Computed values

1. monoclinic gallium(III) oxide, zinc substitutional on gallium paired with a nitrogen substitutional on oxygen, charge +3, spin 1/2, on the Ga site with 4 O at a mean 1.84 Å and the O site with 3 Ga at a mean 1.91 Å, about Cs symmetry, nucleus: Zn with 3 O at 1.85 to 1.92 Å, part of the defect, 2.35 Å from the atom with the most spin: DD-PBE0 on HSE06 geometries eQV_zz/h (⁶⁷Zn) 58.0 MHz, Voronoi spin population of the atom 0.019 electrons
2. zincite (zinc(II) oxide), potassium substitutional on zinc, charge 0, spin 1/2, about Cs symmetry, nucleus: Zn with 4 O at 1.96 to 1.99 Å, 3.34 Å from the atom with the most spin, mean of 2 alike: DD-PBE0 on HSE06 geometries (remark: the sign means little, as η is near 1) eQV_zz/h (⁶⁷Zn) 4.41 MHz
3. hexagonal gallium(III) nitride, zinc substitutional on gallium paired with a magnesium substitutional on gallium, charge -1, spin 1/2, about C1 symmetry, nucleus: Zn with 4 N at 1.99 to 2.06 Å, part of the defect, 2.06 Å from the atom with the most spin: HSE06 eQV_zz/h (⁶⁷Zn) 28.6 MHz, η_EFG 0.47, Voronoi spin population of the atom 0.041 electrons, integrated s spin density inside the atomic PAW sphere -0.010 electrons, p-projected spin magnetization within the atom's PAW sphere 0.016 electrons, atomic d spin population ρ_d (PAW sphere) 0.039 electrons
4. c-boron nitride, zinc substitutional on boron, charge +1, spin 1, about C3v symmetry, nucleus: Zn with 4 N at 1.79 to 1.83 Å, part of the defect, 1.83 Å from the atom with the most spin: HSE06 eQV_zz/h (⁶⁷Zn) -46.0 MHz, η_EFG 0.00, Voronoi spin population of the atom 0.141 electrons, integrated s spin density inside the atomic PAW sphere -0.019 electrons, p-projected spin magnetization within the atom's PAW sphere 0.094 electrons, atomic d spin population ρ_d (PAW sphere) 0.109 electrons
5. wurtzite AlN (P63mc), Li on Al's site next to Zn on Al's site, charge -1, spin 1, about Cs symmetry, nucleus: Zn with 4 N at 1.98 to 2.04 Å, part of the defect, 3.16 Å from the atom with the most spin: PBEsol on HSE06 geometries eQV_zz/h (⁶⁷Zn) 17.6 MHz, Voronoi spin population of the atom 0.044 electrons
6. diamond cubic silicon (Fd-3m), substitutional zinc dopant paired with a substitutional platinum dopant, charge -1, spin 1/2, about Cs symmetry, nucleus: Zn with 3 Si at 2.35 to 2.37 Å and 1 Pt at 2.54 Å, part of the defect, 2.54 Å from the atom with the most spin: PBEsol on HSE06 geometries (remark: sensitive to the k-mesh) eQV_zz/h (⁶⁷Zn) 32.6 MHz, Voronoi spin population of the atom 0.013 electrons
7. alpha-aluminum oxide, zinc substitutional on aluminum paired with a zinc substitutional on aluminum, charge 0, spin 1, about Ci symmetry, nucleus: Zn with 6 O at 1.91 to 2.16 Å, part of the defect, 1.98 Å from the atom with the most spin, mean of 2 alike: DD-PBE0 on HSE06 geometries (remark: HSE06, which gave the structure, may spread the hole too far; the sign means little, as η is near 1) eQV_zz/h (⁶⁷Zn) -16.5 MHz
8. zinc-blende Si0.5Ge0.5, zinc substitutional on silicon, an ordered alloy, charge -1, spin 1/2, about Cs symmetry, nucleus: Zn with 4 Ge at 2.38 to 2.50 Å, part of the defect, 2.5 Å from the atom with the most spin: DD-PBE0 on HSE06 geometries (remark: probably depends on the cell's size) eQV_zz/h (⁶⁷Zn) 21.1 MHz, Voronoi spin population of the atom 0.074 electrons